## Cl4CuGa (space group P-42c), gap: HSE06, wavelength: 193, thickness: 500
r2SCAN with independent particles and HSE06's gap, where absorption reaches 1 per μm results
photon energy at which the absorption coefficient reaches 1 μm⁻¹: 4.45 eV

## SrY2O4 (strontium yttrate) (space group Fd-3m), gap: G0W0, wavelength: 589, thickness: 500
r2SCAN with independent particles and G0W0's gap, where absorption reaches 1 per μm results
remark: by direct transitions alone, 0.28 eV above the indirect gap
photon energy at which the absorption coefficient reaches 1 μm⁻¹: 6.18 eV

## Cl2O2Sr2Zn (space group I4/mmm), gap: HSE06, wavelength: 589, thickness: 500
r2SCAN with independent particles and HSE06's gap, where absorption reaches 1 per μm results
remark: by direct transitions alone, 1.98 eV above the indirect gap
photon energy at which the absorption coefficient reaches 1 μm⁻¹: 5.35 eV

## Lu3O3SCl (space group R-3m), gap: HSE06, wavelength: 589, thickness: 500
r2SCAN+rVV10 with independent particles and HSE06's gap, where absorption reaches 1 per μm results
remark: 0.59 eV above the gap
photon energy at which the absorption coefficient reaches 1 μm⁻¹: 4.94 eV

## rhombohedral lanthanum aluminum oxide, gap: HSE06, wavelength: 589, thickness: 500
r2SCAN with independent particles and HSE06's gap, where absorption reaches 1 per μm results
remark: by direct transitions alone, 0.50 eV above the indirect gap
photon energy at which the absorption coefficient reaches 1 μm⁻¹: 5.81 eV

## NaBiO3 (space group Cmcm), gap: HSE06, wavelength: 589, thickness: 500
r2SCAN with independent particles and HSE06's gap, where absorption reaches 1 per μm results
remark: by direct transitions alone, 0.25 eV above the indirect gap
photon energy at which the absorption coefficient reaches 1 μm⁻¹: 2.10 eV

## NaLiMg2Cl6 (space group C2/m), gap: HSE06, wavelength: 589, thickness: 500
r2SCAN with independent particles and HSE06's gap, where absorption reaches 1 per μm results
photon energy at which the absorption coefficient reaches 1 μm⁻¹: 7.11 eV

## NaTeF5 (sodium pentafluorotellurate(IV)) (space group Cm), gap: HSE06, wavelength: 589, thickness: 500
r2SCAN with independent particles and HSE06's gap, where absorption reaches 1 per μm results
remark: by direct transitions alone, 0.45 eV above the indirect gap
photon energy at which the absorption coefficient reaches 1 μm⁻¹: 7.25 eV

## CrVO4-type InPO4 (space group Cmcm), gap: HSE06, wavelength: 589, thickness: 500
r2SCAN with independent particles and HSE06's gap, where absorption reaches 1 per μm results
remark: by direct transitions alone, 1.74 eV above the indirect gap
photon energy at which the absorption coefficient reaches 1 μm⁻¹: 6.20 eV